Calculated properties

copper mercury sulfide Cu2HgS2 (Amm2, no. 38) by r²SCAN => D_calc 6.81 g/cc, decomposition energy (negative if stable) 65 meV per atom, cohesive energy per atom 3.01 eV atom⁻¹
sodium cobalt oxide Na2CoO3 (Cm, no. 8) by r²SCAN (remark: the magnetic order is undecided) => net spin moment 0.2 μB/atom